r2SCAN+rVV10 gives Cd₄AsPI₂ in Pc (temperature: 300) a r2SCAN Boltzmann-transport lattice thermal conductivity κl along the best-conducting direction at 300 K of 0.51 W/(m·K), a mean κ_lat at 300 K with no phonon–isotope scattering (r2SCAN phonon BTE) of 0.47 W/(m·K), a τ_4ph⁻¹/τ_tot⁻¹ for heat-carrying modes (r2SCAN-BTE, T = 300 K) of 32.0 %, a Λ at κ_cum/κL = 0.5 (r2SCAN phonon BTE, 300 K) of 12.2 nm, a r2SCAN phonon thermal conductivity in the a direction at 300 K from Boltzmann transport theory of 0.49 W/(m·K) and a b-axis lattice thermal conductivity at 300 K from the Boltzmann transport equation with r2SCAN of 0.42 W/(m·K).
a fit to the RPA's screening (on r2SCAN's bands) gives NaCuAl2Te4 in C2/m a range-separation parameter of the model dielectric function of 1.12 Å⁻¹.